Q: What does DFT (r2SCAN) give for the (150) surface of ZrSiO (Cmcm)?
A: The electron work function is 4.3 eV.

Task: estimate the DFT (r2SCAN) result for a (01-18) slab of rhombohedral TiTa4N3 (R-3m, No. 166).
Answer: electron work function 3.6 eV

Task: estimate the r2SCAN+D4 result for a (0001) slab of rhombohedral Sb4Te7 (R-3m, No. 166).
Answer: electron work function 5.2 eV

Q: What does DFT (r2SCAN) give for a (0 1 0) slab of orthorhombic TaW (Cmmm, No. 65)?
A: The electron work function is 4.9 eV.

Task: estimate the DFT (r2SCAN) result for a (1 1 1) slab of tetragonal Cu3Al (I4/mmm, No. 139).
Answer: electron work function 4.7 eV

Q: What does DFT (r2SCAN) give for a (10-11) slab of rhombohedral Ho2ScNi2 (R-3, No. 148) (no spin)?
A: The electron work function is 3.2 eV.

Task: estimate the DFT (r2SCAN) result for a (1 1 0) slab of orthorhombic IrPd6Au2Zn9 (Cmmm, No. 65).
Answer: electron work function 4.2 eV

Q: What does DFT (r2SCAN) give for a (2 0 1) slab of monoclinic V3O (C2/m, No. 12)?
A: The electron work function is 3.7 eV.

Task: estimate the DFT (PBEsol) result for the (221) surface of VW (Fd-3m).
Answer: electron work function 4.3 eV

Task: estimate the DFT (r2SCAN) result for a (0 0 1) slab of orthorhombic VCoNi2 (Cmcm, No. 63).
Answer: electron work function 5.0 eV

Q: What does DFT (r2SCAN) give for a (10-12) slab of hexagonal Ba2Th3CSb3 (P6_3/mcm, No. 193)?
A: The electron work function is 2.5 eV.

Task: estimate the r2SCAN+rVV10 result for a (0001) slab of trigonal Zr2C (P-3m1, No. 164).
Answer: electron work function 4.5 eV

Q: What does DFT (r2SCAN) give for a (0 1 0) slab of orthorhombic Ir2CuB (Cmcm, No. 63)?
A: The electron work function is 4.5 eV.

Q: What does r2SCAN+rVV10 give for the (010) surface of BiSc5Te4 (Immm)?
A: The electron work function is 3.2 eV.

Task: estimate the r2SCAN+rVV10 result for a (2 1 0) slab of B2 FeCo.
Answer: electron work function 4.4 eV

Task: estimate the DFT (r2SCAN) result for a (1 1 -1) slab of monoclinic Y2Rh2Si (C2/c, No. 15).
Answer: electron work function 3.3 eV